Computed values

According to r2SCAN+U, La<sub>2</sub>NiPtO<sub>6</sub> (C2/m, no. 12) has an electron effective mass along b of 1.6 m_e, an effective mass of electrons at an angle of 3° to the normal of the ab plane of 1.7 m_e and a m<sub>e</sub>* at 3° from a of 2.4 m_e.
At the r²SCAN level, Ba<sub>3</sub>Cu<sub>2</sub>PuO<sub>9</sub> (C2/m, no. 12) shows an electron effective mass along b of 1.4 m_e, an effective mass m<sub>n</sub>* for electrons 4° away from [101] of 2.5 m_e and an effective mass m<sub>n</sub>* for electrons 16° away from [10−1] of 7.2 m_e.
According to r²SCAN, Na<sub>2</sub>RhH<sub>2</sub>F<sub>8</sub> (C2/m, no. 12) has an electron effective mass along b of 36 m_e and an effective mass of electrons at an angle of 17° to the normal of the ab plane of 47 m_e.
At the r2SCAN+rVV10 level, K<sub>3</sub>LaY<sub>2</sub>Se<sub>6</sub> (C2/m, no. 12) shows an electron effective mass along b of 0.54 m_e, a m<sub>e</sub>* at 3° from a of 0.55 m_e and an effective mass of electrons at an angle of 3° to the normal of the ab plane of 0.73 m_e.
At the r²SCAN level, RbCoUN<sub>3</sub> (P2<sub>1</sub>/m, no. 11) shows an electron effective mass along b of 6.8 m_e and an effective mass m<sub>n</sub>* for electrons 2° away from [101] of 8.3 m_e.
According to r2SCAN+rVV10, RbNaMg<sub>2</sub>P<sub>2</sub> (P4mm, no. 99) has an electron effective mass in the ab plane of 0.23 m_e and an electron effective mass along the c axis of 0.31 m_e.
According to r2SCAN+rVV10, Fr<sub>3</sub>Cd<sub>2</sub>Cl<sub>7</sub> (I4/mmm, no. 139) has an electron effective mass in the ab plane of 0.36 m_e and an electron effective mass along the c axis of 1.4 m_e.
According to r²SCAN, AgNbWO<sub>6</sub> (P-31c, no. 163) has an electron effective mass in the ab plane of 1.6 m_e and an electron effective mass along the c axis of 12 m_e.
According to r2SCAN+U, Li4Fe2O5 (Cmmm) has an electron effective mass along b of 5.2 m_e and an effective electron mass in the a direction of 6.2 m_e.
At the r2SCAN+rVV10 level, C10H12MnN2O8S2 (P21/c) shows a m<sub>e</sub>* at 5° from a of 5.1 m_e, an electron effective mass along b of 6.2 m_e and an effective mass of electrons at an angle of 5° to the normal of the ab plane of 18 m_e.
At the r2SCAN+rVV10 level, NiCoP2S6 (C2) shows an effective mass of electrons at an angle of 12° to the normal of the ab plane of 8.8 m_e, a m<sub>e</sub>* at 12° from a of 26 m_e and an electron effective mass along b of 38 m_e.
According to r2SCAN+rVV10, Sr<sub>4</sub>Te<sub>3</sub>Se (P2/c, no. 13) has an effective mass m<sub>n</sub>* for electrons 4° away from [101] of 0.36 m_e and a conduction-band effective mass normal to that direction of 0.37 m_e.
At the r²SCAN level, CsBe<sub>2</sub>AcF<sub>8</sub> (R-3, no. 148) shows an electron effective mass in the ab plane of 0.55 m_e and an electron effective mass along the c axis of 0.56 m_e.
At the r2SCAN+rVV10 level, RbCuPS<sub>4</sub> (I4/mcm, no. 140) shows an electron effective mass in the ab plane of 4.0 m_e and an electron effective mass along the c axis of 1.3 m_e.
According to r²SCAN, NaTl3Be2F8 (P-3m1) has an electron effective mass in the ab plane of 0.52 m_e and an electron effective mass along the c axis of 0.51 m_e.
At the r2SCAN+rVV10 level, Fr<sub>2</sub>Zn<sub>2</sub>Se<sub>3</sub> (C2/m, no. 12) shows an effective mass of electrons at an angle of 10° to the normal of the ab plane of 0.27 m_e and a conduction-band effective mass normal to that direction of 0.18 m_e.
At the r2SCAN+rVV10 level, K<sub>2</sub>IrBr<sub>4</sub>F<sub>2</sub> (C2/m, no. 12) shows an electron effective mass m<sub>e</sub>* at 6° from c of 11 m_e and an electron effective mass at 6° from the normal to the bc plane of 35 m_e.
At the r²SCAN level, KVO2(SO4) (P212121) shows an effective electron mass in the a direction of 0.61 m_e.
According to r2SCAN+rVV10, KErIn2Br6 (R3) has an electron effective mass in the ab plane of 1.4 m_e and an electron effective mass along the c axis of 0.88 m_e.
At the r2SCAN+U level, V2Si2O7 (P-1) shows an electron effective mass at 38° from the normal to the bc plane of 11 m_e.
At the r2SCAN+rVV10 level, Tl<sub>3</sub>ScSb<sub>2</sub>S<sub>6</sub> (C2/m, no. 12) shows an effective mass of electrons at an angle of 19° to the normal of the ab plane of 0.25 m_e, an electron effective mass along b of 0.27 m_e and a m<sub>e</sub>* at 19° from a of 0.30 m_e.
At the r²SCAN level, AlCrSe<sub>3</sub> (Pnma, no. 62) shows an electron effective mass along the c axis of 1.2 m_e, an electron effective mass along b of 1.7 m_e and an effective electron mass in the a direction of 2.7 m_e.
At the r2SCAN+rVV10 level, C<sub>6</sub>H<sub>16</sub>N<sub>4</sub>O<sub>6</sub> (P2<sub>1</sub>/c, no. 14) shows an effective mass of electrons at an angle of 8° to the normal of the ab plane of 20 m_e, an electron effective mass along b of 29 m_e and a m<sub>e</sub>* at 8° from a of 44 m_e.
According to r2SCAN+U, Fr<sub>2</sub>RaU<sub>2</sub>O<sub>7</sub> (I4/mmm, no. 139) has an electron effective mass in the ab plane of 2.8 m_e.